Simulation summary

Within DFT-HSE06, monoclinic Al2AsBNP (Cm) is found to have an energy of mixing ΔE_mix (reference states: Al2BNP2 and Al2BNAs2, both in space group Cm) of -4.884 meV atom⁻¹.